Simulation summary

crystal & space group & system & method & resistivity at 300 K [μΩ cm] \\
\hline
IrZnGa & P-62m & - & GGA-PBEsol & 22.0 \\
monoclinic ordered SrAl0.5In1.5 & Cm & - & r²SCAN & 40.5 \\
cubic NbTa2 & Fd-3m & - & GGA-PBEsol & 62.4 \\
trigonal HfNb2TaN4 & P3m1 & in the unit cell of HfNb2VN4 & GGA-PBEsol & 19.5 \\